DFT results

- C (Fd-3m), Be on C's site next to Sn on C's site, charge -1, spin 1/2, about C3v symmetry, nucleus: C with 4 C at 1.52 to 1.57 Å and 1 Be at 2.06 Å, 2.06 Å from the atom with the most spin, mean of 3 alike: DFT-HSE06 ¹³C isotropic hyperfine parameter a_iso 22.2 MHz, axial component b of the carbon-13 hyperfine tensor (A∥ = a + 2b) 2.16 MHz, spin density integrated over the atom's Voronoi cell 0.023 electrons, s contribution to the site's PAW-sphere spin magnetisation 0.003 electrons, integrated p spin density inside the atomic PAW sphere 0.003 electrons